{"compound": "dangling bond on twofold Al-coordinated O with H added near the interface between amorphous Al₂O₃ and a MoS₂ monolayer", "system": "z = 1.7 Å into amorphous Al₂O₃, with z = 0 at interface 1", "method": "HSE06+D3(BJ)", "remark": "one site in one model; a lower structure may be missing; not checked against measurements", "binding energy (positive if bound) relative to interstitial H 6.5 Å into the amorphous Al2O3 (Fermi level at the VBM of monolayer MoS2) [eV]": 1.34, "binding energy (positive if bound) relative to interstitial H 6.5 Å into the amorphous Al2O3 (Fermi level at mid-gap of monolayer MoS2) [eV]": 1.49, "binding energy (positive if bound) relative to interstitial H 6.5 Å into the amorphous Al2O3 (Fermi level at the CBM of monolayer MoS2) [eV]": 1.49}